Calculated properties

gas-phase dissociative electron attachment e⁻ + MnCp(NH2) → Mn(NH2)⁻ + Cp / ωB97M-V//ωB97X-D3(BJ) (remark: not checked against measurements) / thermochemical threshold energy at 0 K: 2.48 eV
perovskite-phase SrTiO3 with Ba occupying 1 of the Sr sites in 4 formula units, (111) film clamped to the lattice of SrRuO3, space group Pm, pseudocubic axes a ≤ b ≤ c / DFT (PBEsol) (remark: not checked against measurements; for one orientation of the dopants) / lattice constant a: 3.908 Å / lattice constant b: 3.911 Å / lattice constant c: 3.911 Å / volume per formula unit: 59.79 Å³ / mean bond angle at the anions that join octahedra: 175.0 degrees / largest deviation of a cell angle from 90°: 0.3 degrees
initially bare Ag(100), after adsorbing 3.0 Br per nm², removal of one surface atom as Ag(g), 1.33 nm² cell / r²SCAN+rVV10 (remark: not checked against measurements; an upper bound) / removal energy (at the easiest site found, with any ligands taken from the surface): 3.56 eV
HfAl3 (I4/mmm), aluminum vacancy, Wyckoff site of multiplicity 2 (4/mmm) in the D022-ordered structure / r²SCAN + dilute-defect thermodynamics (remark: this method missed its lab check on diffusion in compounds) / effective (Arrhenius) formation energy at 300 °C (stoichiometric crystal): 2.15 eV / effective (Arrhenius) formation energy at 300 °C (0.2 at.% excess Al): 2.73 eV / effective (Arrhenius) formation energy at 300 °C (0.2 at.% excess Hf): 1.91 eV
chromium-doped tetragonal ZrO2 (space group P42/nmc) with Cr on 12.5% of its cation sites and compensating vacancies on 3.12% of its O sites, zero pressure, one Zr28Cr4O62 SQS / HSE06 on r²SCAN+rVV10 geometries (remark: the same calculation in r2SCAN+rVV10 missed its lab check; the tetragonal cell is distorted, and is tetragonal only on average) / energy relative to the polar Pca21 phase: -12.5 meV per formula unit
pseudomorphic Al on Au(100), 3 monolayers / r²SCAN+rVV10 / work function: 4.53 eV / shortest distance from the first layer to substrate Au: 2.71 Å / Bader charge per atom of the first layer: 0.94 e / magnitude of the top layer's Hirshfeld spin moment per atom: 0.00 μB
aqueous conversion of [Al(C6H6O7)(H2O)3]⁺ (octahedral, singlet, ligand bound by 1 alcohol OH and 2 carboxyl O, protonated at carboxyl O and coordinated alcohol O) to [Al(C6H7O7)(OH)(H2O)4]⁺ (octahedral, singlet, ligand bound by 1 carboxyl O, protonated at alcohol O and carboxyl O ×2), balanced by liquid water; ligand, in any protonation state: citrate / LC-ωPBE-D3(BJ)/SMD//B3LYP-D4 with no outer waters (remark: not checked against measurements) / standard Gibbs energy change at 25 °C: 55.2 kJ/mol
AlV2C (P6_3/mmc), hydrogen hopping between interstitial positions / PBEsol on rescaled r²SCAN geometries (remark: not checked against measurements) / migration barrier for diffusion in three dimensions (without zero-point energy): 2.16 eV / migration barrier for diffusion in three dimensions (with zero-point energy from r2SCAN): 2.25 eV
the intermediate in the aqueous cleavage of the Si-H bond of SiH2(GeH3)-H (a cluster model of SiGe) by F⁻, 3 further explicit waters, etchant at 1 mol/L, associative path; at this point: adduct / B3LYP-D4/C-PCM / Si-H distance (bond to the leaving group): 1.487 Å / Si-F distance (new bond): 1.898 Å / angle between the new bond and the bond to the leaving group: 87 degrees
vacant O site with 2 additional F near the a-SiO2/a-InGaZnO4 interface (model #2), depth in a-SiO2 = 5.7 Å, relative to interface 1 / r2SCAN meta-GGA (remark: one site in one model; not checked against measurements) / binding energy (positive if bound) relative to 2 free F atoms (charge 0 before and after): 11.00 eV / binding energy (positive if bound) relative to 2 free F atoms (Fermi level at the VBM of amorphous InGaZnO4): 9.44 eV / binding energy (positive if bound) relative to 2 free F atoms (Fermi level at mid-gap of amorphous InGaZnO4): 10.95 eV / binding energy (positive if bound) relative to 2 free F atoms (Fermi level at the CBM of amorphous InGaZnO4): 11.00 eV
OH adsorbed on GaN(0001), with NH2 on three in four of the top Ga atoms and NH3 on the rest, coverage 0.95 per nm², intact / r²SCAN+rVV10 (remark: the slab has an unscreened polarization field; at best metastable, as a reacted form is lower in r2SCAN+rVV10) / net Bader charge on the adsorbate: -0.36 e / vacuum level shift on adsorption: 0.22 eV / magnitude of the adsorbate's Hirshfeld spin moment: 0.58 μB
(101) surface of α-cristobalite SiO2 with a single-silanol density of 4.9 nm⁻², Ga atom (in C2H6GaO; bonded to O and C, and to 2 O of the surface) of the adsorbed product of the step O-GaEt2* + H2O → O-GaEt(OH)* + C2H6 (earlier: GaEt3 binds at O-H and loses Et as C2H6), adsorbate coverage of 0.61 per nm² / PBEsol ΔSCF on r²SCAN+rVV10 geometries (remark: its lab check passed, but had no case like this; its calibration, in a metal, may not carry over; the product may have lower forms) / core-level Ga 2p3/2 binding energy (from the vacuum level of the adsorbate-free surface, calibrated to one measured line): 1123.34 eV
c-Si, selenium at a substitutional site, charge 0, atom: Si with 3 Si at 2.34 Å and 1 Se at 2.51 Å, 2.5 Å from the defect / HSE06 ΔSCF on r²SCAN geometries (remark: such values missed their lab check; one k-point can split like atoms by about 0.3 eV; the frozen core may make Si's shifts 10 to 20% too large) / core-level Si 2p binding-energy shift (relative to the perfect crystal): 0.18 eV
a-Al2O3 (7.2 OH/nm²), reaction [C2H2N3]H* + MoCl5 → [C2H2N3]MoCl4* + HCl at a full inhibitor layer of 1,2,4-triazole (bound by triazole + OH* → C2H2N3* + H2O; 2.7 per nm²), less one molecule per cell,, lateral cell area: 1.11 nm² / optB88-vdW//r²SCAN+rVV10 (remark: not checked against measurements; an unconfirmed saddle; one patch of a glass that a learned potential made; the slab has a lower form) / transition-state energy (relative to the separated reactants): 1.17 eV / activation barrier (from the adsorbed state): 3.01 eV
oxygen vacancy near the SiO2/GaN(1-100) interface, 2-coordinated site (all Si) in amorphous SiO2, 5.4 Å away from interface 2 / HSE06 hybrid DFT (remark: one site in one model) / net spin moment (charge state 0): 0.00 μB / shortest distance across the vacancy, Si-Si (charge state 0): 2.44 Å
dissociative electron attachment to gas-phase GeH2(PH3) yielding GeH(PH3)⁻ + H / B2GP-PLYP-D3(BJ)//ωB97X-D3(BJ) (remark: not checked against measurements; a ground state's spin is unsure) / thermochemical threshold energy at 0 K: 2.31 eV
side-chain bond scission in cyclo[C(C(CH3)2)CHCHC(CH3)CHCH]* to form cyclo[C(C(CH2)(CH3))CHCHC(CH3)CHCH]* and H* on Ru(0001) / harmonic transition-state theory on RPBE//rev-vdW-DF2 / log10 of the forward rate constant in s⁻¹ (200 °C): 6.5 / log10 of the forward rate constant in s⁻¹ (300 °C): 7.7 / log10 of the forward rate constant in s⁻¹ (400 °C): 8.5 / log10 of the backward rate constant in s⁻¹ (300 °C, per site at unit coverages): 4.0
amorphous In-Ga-Zn-O (In:Ga:Zn = 5:1:3), O atom (bonded to 2 In and 1 Ga; 2.89 Å from the defect) at an O vacancy holding one H (charge +1; as H on metal; the missing O was bonded to 3 In and 1 Zn; nearest metals In at 2.0 Å, In at 2.2 Å, Zn at 2.2 Å, In at 2.7 Å and In at 3.5 Å) / LAK on r²SCAN geometries (remark: such values missed their lab check; a learned potential made the glass) / quadrupole coupling C_Q of ¹⁷O: 4.71 MHz
breakup of surface-bound H2 into 2 adsorbed H on Mo3Si(110) terminated by Si / rev-vdW-DF2 (remark: this method missed its lab check) / activation barrier from the adsorbed reactant: 0.24 eV / energy of the transition state relative to the gas-phase reactant: -0.14 eV
an interstitial O2 molecule in amorphous In-Zn oxide (In:Zn = 1:2), at a site beside a void where it rests at charge -1 as a superoxide ion, with O bonded to Zn at 2.08 Å, Zn at 2.15 Å, Zn at 2.49 Å, and O bonded to In at 2.22 Å, In at 2.47 Å, Fermi level at the conduction band minimum, against O2 gas / HSE06 hybrid DFT (remark: a learned potential made the glass; not checked against measurements, and a related check on crystals missed; without dispersion; one site in one model) / formation energy (charge -2): 0.39 eV
the gas-phase dissociative electron attachment e⁻ + HSO2 → SO2⁻ + H / PBE0-D3(BJ)//ωB97X-D3(BJ) (remark: not checked against measurements) / thermochemical threshold energy at 0 K: -0.36 eV
gas-phase dissociation guan⁻ → CH3CHNC(N(CH3)2)NCH(CH3)2⁻ + CH3, parent molecule: the neutral radical of the N,N'-diisopropyl-2-dimethylamidoguanidinato ligand / ωB97M-V//ωB97X-D3(BJ) (remark: not checked against measurements) / dissociation energy at 0 K: 3.04 eV
TaN (P-6m2), isostructural with WC, stretched biaxially to equal strains in the (11-20) plane, thickness free to change / RPBE / mean in-plane true stress (at 0.8% biaxial strain): 5.72 GPa / mean in-plane true stress (at 2% biaxial strain): 13.8 GPa / mean in-plane true stress (at 4% biaxial strain): 25.5 GPa / mean in-plane true stress (at 6% biaxial strain): 34.7 GPa / mean in-plane true stress (at 8% biaxial strain): 41.4 GPa / mean in-plane true stress (at 10% biaxial strain): 45.5 GPa
a-Ga2O3, O atom (bonded to 3 Ga at 1.83 to 1.92 Å), quenched sample no. 1, free of defects / LAK on r²SCAN geometries (remark: such values missed their lab check; a learned potential made the glass) / quadrupole coupling C_Q of ¹⁷O: 5.16 MHz